Simulation summary

1. α-quartz SiO2 in P3221, Sc on Si's site, charge 0, spin 1/2, about C1 symmetry: PBEsol on HSE06 geometries (remark: HSE06, which gave the structure, may spread the hole too far) N↑ − N↓ summed over all O atoms 1.03 electrons, N↑ − N↓ summed over all Sc atoms -0.02 electrons, N↑ − N↓ summed over all Si atoms -0.01 electrons
2. wurtzite ZnO in P6₃mc, oxygen divacancy (V(O)–V(O)), defect charge +1, electron spin 1/2, point symmetry ~C1: DD-PBE0 on HSE06 geometries (remark: this charge is never the stable one) N↑ − N↓ summed over all O atoms 0.31 electrons, N↑ − N↓ summed over all Zn atoms 0.69 electrons
3. rutile SnO₂, silicon atom occupying a tin lattice site (Si(Sn)), q = +1, S = 1/2, approximately C_2v symmetry: PBEsol on HSE06 geometries N↑ − N↓ summed over all O atoms 1.03 electrons, N↑ − N↓ summed over all Si atoms -0.01 electrons, N↑ − N↓ summed over all Sn atoms -0.03 electrons
4. monoclinic ZrO₂, titanium atom occupying a zirconium lattice site (Ti(Zr)), defect charge +1, electron spin 1/2, point symmetry ~C1: HSE06 (remark: a lower, rearranged state exists) N↑ − N↓ summed over all O atoms 1.06 electrons, N↑ − N↓ summed over all Ti atoms -0.03 electrons, N↑ − N↓ summed over all Zr atoms -0.03 electrons